Simulation summary

r2SCAN run on cubic yttria, Ge atom occupying an Y lattice site complexed with H in an interstitial position, net charge +2, at the Y lattice position having 6 O atoms 2.25 to 2.33 Å away finished: Bader atomic charge at a single Y site (distance to defect centre: 2.6 Å) = 2.22 e, Bader atomic charge at a single O site (distance to defect centre: 3.5 Å) = -1.46 e, average Bader charge of 2 O atoms 3.8 Å from the defect center (lower-valued of 2 types at that distance) = -1.44 e, partial charge q from Bader analysis of one O atom 3.8 Å away from the defect center, the higher in signed value of 2 types there = -1.40 e, Bader atomic charge at a single O site (distance to defect centre: 3.9 Å) = -1.46 e, Bader atomic charge at a single Y site (distance to defect centre: 4.2 Å) = 2.20 e